DFT results

When Mg2 O3 Zn1 (space group P-3m1) (temperature: 300, bands: hse06, carriers: electrons, doping: 19) is calculated with AMSET (r²SCAN's bands fitted to HSE06's, without spin-orbit coupling), the AMSET electron drift mobility at T = 300 K is 157 cm² V⁻¹ s⁻¹, the electron drift mobility along the second-best axis at T = 300 K from AMSET is 160 cm² V⁻¹ s⁻¹, the fraction of electron scattering due to polar phonons in the pure crystal at 300 K is 97 %, the inverse electron lifetime due to polar phonons in the impurity-free crystal at 300 K is 31.8 per ps, the electron drift mobility μ computed using AMSET at a carrier density of 10¹⁹ cm⁻³ and 300 K is 127 cm² V⁻¹ s⁻¹ and the electrical conductivity σ calculated with AMSET for 10¹⁹ cm⁻³ electron doping at 300 K is 203 S/cm.
When ottemannite Sn₂S₃ (temperature: 300, bands: hse06, carriers: electrons, doping: 19) is calculated with AMSET without the carriers' screening of phonons (r²SCAN's bands fitted to HSE06's, with spin-orbit coupling), the AMSET electron drift mobility at T = 300 K is 34 cm² V⁻¹ s⁻¹, the electron drift mobility along the second-best axis at T = 300 K from AMSET is 36 cm² V⁻¹ s⁻¹, the fraction of electron scattering due to polar phonons in the pure crystal at 300 K is 94 %, the inverse electron lifetime due to polar phonons in the impurity-free crystal at 300 K is 88.6 per ps, the electron drift mobility μ computed using AMSET at a carrier density of 10¹⁹ cm⁻³ and 300 K is 28 cm² V⁻¹ s⁻¹ and the electrical conductivity σ calculated with AMSET for 10¹⁹ cm⁻³ electron doping at 300 K is 45 S/cm.
When orthorhombic SrSnO₃ (space group Pnma) (temperature: 300, carriers: electrons, doping: 19) is calculated with AMSET in r²SCAN with spin-orbit coupling, the AMSET electron drift mobility at T = 300 K is 76 cm² V⁻¹ s⁻¹, the AMSET thermopower at n = 10¹⁹ cm⁻³ and T = 300 K is -139 μV/K and the n-type PF_max at 300 K calculated with AMSET is 3.1 μW/(cm K²). In experiments on it, the electron mobility is 55 cm²/(V s) (n-type).
We ran AMSET in r²SCAN with spin-orbit coupling on Cd8Se7S (space group F-43m) (temperature: 300, carriers: electrons, doping: 19) and found that its AMSET electron drift mobility at T = 300 K is 472 cm² V⁻¹ s⁻¹, its AMSET thermopower at n = 10¹⁹ cm⁻³ and T = 300 K is -78 μV/K and its n-type PF_max at 300 K calculated with AMSET is 5.1 μW/(cm K²).
When defect chalcopyrite HgIn₂Te₄ is calculated with AMSET without the carriers' screening of phonons (r²SCAN's bands fitted to HSE06's, with spin-orbit coupling), the AMSET electron drift mobility at T = 300 K is 532 cm² V⁻¹ s⁻¹, the n-type PF_max at 300 K calculated with AMSET is 3.6 μW/(cm K²), the AMSET thermopower at n = 10¹⁹ cm⁻³ and T = 300 K is -80 μV/K, the peak dimensionless figure of merit for electron carriers at 300 K with an assumed phonon thermal conductivity κ_ph is 0.10, the electron drift mobility along the second-best axis at T = 300 K from AMSET is 590 cm² V⁻¹ s⁻¹ and the inverse electron lifetime due to polar phonons in the impurity-free crystal at 300 K is 27.6 per ps. When HgIn2Te4 (I-4) is measured, the electron mobility is 200 cm²/(V s) (defect chalcopyrite, 298 K).
When Cu1 Li1 O6 V2 (space group R3) (temperature: 300, bands: hse06, carriers: electrons, doping: 19) is calculated with AMSET without the carriers' screening of phonons (r²SCAN's bands fitted to HSE06's, with spin-orbit coupling), the AMSET electron drift mobility at T = 300 K is 11 cm² V⁻¹ s⁻¹, the electron drift mobility along the second-best axis at T = 300 K from AMSET is 16 cm² V⁻¹ s⁻¹, the fraction of electron scattering due to polar phonons in the pure crystal at 300 K is 88 %, the inverse electron lifetime due to polar phonons in the impurity-free crystal at 300 K is 54.9 per ps, the electron drift mobility μ computed using AMSET at a carrier density of 10¹⁹ cm⁻³ and 300 K is 8 cm² V⁻¹ s⁻¹ and the electrical conductivity σ calculated with AMSET for 10¹⁹ cm⁻³ electron doping at 300 K is 13 S/cm.
When Al1 C1 O1 Sc1 (space group P6₃mc) (temperature: 300, bands: hse06, carriers: electrons, doping: 19) is calculated with AMSET (r²SCAN's bands fitted to HSE06's, without spin-orbit coupling), the AMSET electron drift mobility at T = 300 K is 151 cm² V⁻¹ s⁻¹, the electron drift mobility along the second-best axis at T = 300 K from AMSET is 207 cm² V⁻¹ s⁻¹, the fraction of electron scattering due to polar phonons in the pure crystal at 300 K is 85 %, the inverse electron lifetime due to polar phonons in the impurity-free crystal at 300 K is 16.5 per ps, the electron drift mobility μ computed using AMSET at a carrier density of 10¹⁹ cm⁻³ and 300 K is 99 cm² V⁻¹ s⁻¹ and the electrical conductivity σ calculated with AMSET for 10¹⁹ cm⁻³ electron doping at 300 K is 159 S/cm.
When Cd4 Se1 Te3 (space group Pmm2) is calculated with AMSET without the carriers' screening of phonons (r²SCAN's bands fitted to HSE06's, with spin-orbit coupling), the AMSET electron drift mobility at T = 300 K is 546 cm² V⁻¹ s⁻¹, the n-type PF_max at 300 K calculated with AMSET is 3.0 μW/(cm K²), the AMSET thermopower at n = 10¹⁹ cm⁻³ and T = 300 K is -74 μV/K, the peak dimensionless figure of merit for electron carriers at 300 K with an assumed phonon thermal conductivity κ_ph is 0.08, the electron drift mobility along the second-best axis at T = 300 K from AMSET is 544 cm² V⁻¹ s⁻¹ and the inverse electron lifetime due to polar phonons in the impurity-free crystal at 300 K is 29.3 per ps.
We ran AMSET without the carriers' screening of phonons (r²SCAN's bands fitted to HSE06's, with spin-orbit coupling) on Be1 K2 Sn1 Te4 (space group I-42m) and found that its AMSET electron drift mobility at T = 300 K is 31 cm² V⁻¹ s⁻¹, its n-type PF_max at 300 K calculated with AMSET is 2.3 μW/(cm K²), its AMSET thermopower at n = 10¹⁹ cm⁻³ and T = 300 K is -220 μV/K, its peak dimensionless figure of merit for electron carriers at 300 K with an assumed phonon thermal conductivity κ_ph is 0.06, its electron drift mobility along the second-best axis at T = 300 K from AMSET is 38 cm² V⁻¹ s⁻¹ and its inverse electron lifetime due to polar phonons in the impurity-free crystal at 300 K is 104.2 per ps.
When Bi2 Cl1 Sc1 Se4 (space group C2/m) is calculated with AMSET without the carriers' screening of phonons (r²SCAN's bands fitted to HSE06's, with spin-orbit coupling), the AMSET electron drift mobility at T = 300 K is 49 cm² V⁻¹ s⁻¹, the n-type PF_max at 300 K calculated with AMSET is 1.7 μW/(cm K²), the AMSET thermopower at n = 10¹⁹ cm⁻³ and T = 300 K is -161 μV/K, the peak dimensionless figure of merit for electron carriers at 300 K with an assumed phonon thermal conductivity κ_ph is 0.05, the electron drift mobility along the second-best axis at T = 300 K from AMSET is 44 cm² V⁻¹ s⁻¹ and the inverse electron lifetime due to polar phonons in the impurity-free crystal at 300 K is 106.9 per ps.
We ran AMSET without the carriers' screening of phonons (r²SCAN's bands fitted to HSE06's, without spin-orbit coupling) on Zn2Al2S5 (space group C2) (temperature: 300, bands: hse06, carriers: electrons, doping: 19) and found that its AMSET electron drift mobility at T = 300 K is 108 cm² V⁻¹ s⁻¹, its electron drift mobility along the second-best axis at T = 300 K from AMSET is 100 cm² V⁻¹ s⁻¹, its fraction of electron scattering due to polar phonons in the pure crystal at 300 K is 96 %, its inverse electron lifetime due to polar phonons in the impurity-free crystal at 300 K is 44.0 per ps, its electron drift mobility μ computed using AMSET at a carrier density of 10¹⁹ cm⁻³ and 300 K is 58 cm² V⁻¹ s⁻¹ and its electrical conductivity σ calculated with AMSET for 10¹⁹ cm⁻³ electron doping at 300 K is 92 S/cm.
We ran AMSET in r²SCAN on calcite-type ScBO3 (space group R-3c) (temperature: 300, carriers: electrons, doping: 19) and found that its AMSET electron drift mobility at T = 300 K is 14 cm² V⁻¹ s⁻¹, its AMSET thermopower at n = 10¹⁹ cm⁻³ and T = 300 K is -395 μV/K and its n-type PF_max at 300 K calculated with AMSET is 17.7 μW/(cm K²).